Computed values

r2SCAN+D3(BJ)-ATM predicts that Al1 Ge2 Pd7(1 0 0) surface (I4/mmm, no. 139) (thickness t = 4.0 Å) has a work function of 4.62 eV.

r2SCAN meta-GGA predicts that Ti substituting for La in La2FeZnO6 (R-3) (1 in 8) has a lattice constant a of 5.536 Å, a lattice constant c of 13.54 Å, a mean distance from the doped site to its 9 nearest neighbours of 2.367 Å and a change in volume per atom of 0.444 %.

vdW-DF3-opt1 gives a sheet of NaSnBr3 a calculated widest gap near the Fermi level of 2.345 eV and a calculated gap between filled and empty levels of 2.345 eV.

r2SCAN meta-GGA predicts that a neutral Hf-on-W antisite defect (Hf_W) (site 1 of 2) in Hf1 O8 Ti1 W2 (Imm2, no. 44) (calculated in a cell of 36 atoms) has a density of states within about 0.4 eV of the Fermi level of 0.285 states/eV per atom.